Computed values

A kink in the step along [011] on the (100) surface of Co (space group Fm-3m, cubic) (unreconstructed, from the vicinal (11 -2 1) surface with kinks 7.3 Å apart and terraces 9.0 Å wide, mean over the Co atoms with 7 neighbours within 2.94 Å) was studied in DFT-PBEsol, where its atomic shift from the bulk-truncated position perpendicular to the vicinal plane (positive toward the vacuum) equals -0.12 Å, its mean bond strain with respect to the bulk crystal equals -2.1 %, its occupied d-band center relative to the Fermi level equals -2.06 eV and its site-resolved magnetic moment equals 1.83 Bohr magnetons.
Within DFT-PBEsol, the open step along [11-2] on the Ti-ended (111) surface of TiN (space group Fm-3m, cubic) (unreconstructed, one layer high, from the vicinal (153) surface with terraces 4.5 Å wide, second lowest-energy edge termination in PBEsol at midway chemical potentials, whose least coordinated atom is Ti with 2 neighbours, stoichiometric, for the Ti atom with 2 neighbours within 2.53 Å) is found to have an atomic shift from the bulk-truncated position perpendicular to the vicinal plane (positive toward the vacuum) of -0.18 Å, a mean bond strain with respect to the bulk crystal of -7.7 % and an occupied d-band center relative to the Fermi level of -2.22 eV.
Within DFT-r2SCAN, NbLiO3(10-10) (space group R3c, rhombohedral) (LiNbO3-type structure, 13.3 Å slab, relaxed in the 1×1 cell, cut between atomic planes 1.13 Å apart, with O outermost on both sides, on one of the slab's two faces, for the Nb atom 1.24 Å below the outermost atom) (remark: a lower magnetic state may have been missed; a lower structure may be missing; may depend on the slab's thickness) is found to have an outward relaxation relative to the bulk-terminated position of -0.18 Å, a lateral atomic relaxation from the bulk-truncated position of 0.12 Å, a partial charge from Bader analysis of 2.65 e and a shortest niobium-oxygen distance of 1.764 Å.
SiC(0001) (space group P63mc, hexagonal) (6H polytype, 30.2 Å slab, relaxed in the 1×1 cell, cut between atomic planes 1.89 Å apart, with Si outermost on one side and C on the other, on the side cut with Si outermost, for the C atom 0.61 Å below the outermost atom) was studied in DFT-r2SCAN (remark: may depend on the slab's thickness), where its outward relaxation relative to the bulk-terminated position equals 0.01 Å, its lateral atomic relaxation from the bulk-truncated position equals 0.00 Å, its partial charge from Bader analysis equals -2.74 e, its shortest carbon-silicon distance equals 1.88 Å and its site-resolved magnetic moment equals 0.09 Bohr magnetons.
A kink in the step along [1-11] on the (110) surface of AlNi (space group Pm-3m, cubic) (unreconstructed, from the vicinal (10 7 -2) surface with kinks 11.6 Å apart and terraces 8.5 Å wide, the sort of kink that has 0.5 fewer Al atoms than the crystal and its terraces would have, mean over the Al atoms with 10 neighbours within 2.98 Å) was studied in DFT-PBEsol, where its atomic shift from the bulk-truncated position perpendicular to the vicinal plane (positive toward the vacuum) equals 0.08 Å and its mean bond strain with respect to the bulk crystal equals 0.7 %.